Simulation summary

crystal, system, method, remark, stable charge state with the Fermi level at the VBM of monolayer MoS2 [e], lowest-energy charge state when the Fermi level is at the conduction band edge of the MoS2 monolayer [e]
V_S near the a-HfO2/1L-MoS2 interface, "1.5 Å deep in single-layer MoS2 (interface 1), Mo-coordinated site, CN = 3", HSE06+D3(BJ), one site in one model; shallow levels aren't counted; a nearby site is lower; a lower state of another sort isn't counted; a broken-symmetry spin state, 1, -2